Compound; Space group; System; Functional; Remark; Isotropic ⁶⁹Ga hyperfine coupling a [MHz]; Axial ⁶⁹Ga hyperfine coupling b (A∥ = a + 2b) [MHz]
cubic GaAs; -; nearest-neighbor Zn_Ga–V_As pair, charge -1, spin 1/2, about Cs symmetry, nucleus: Ga with 4 As at 2.45 to 2.46 Å, 4.15 Å from the atom with the most spin; r²SCAN on HSE06 geometries; "this charge is never the stable one; the isotropic part lacks core polarization; in a test radical the isotropic part was over 25% off the all-electron value"; 123; 5.86
β-Ga₂O₃; C2/m; nearest-neighbor Li_Ga–Sn_Ga pair, charge +1, spin 1, on the Ga site with 4 O at a mean 1.84 Å and the Ga site with 6 O at a mean 2.00 Å, about Cs symmetry, nucleus: Ga with 4 O at 1.82 to 1.86 Å, 3.3 Å from the atom with the most spin; HSE; the isotropic part lacks core polarization; -14.8; 0.39
wurtzite GaN; -; nearest-neighbor B_Ga–Mn_Ga pair, charge -1, spin 5/2, about C1 symmetry, nucleus: Ga with 4 N at 1.91 to 1.96 Å, 3.2 Å from the atom with the most spin; r²SCAN on HSE06 geometries; "the isotropic part lacks core polarization; in a test radical the isotropic part was over 25% off the all-electron value"; 9.47; 0.58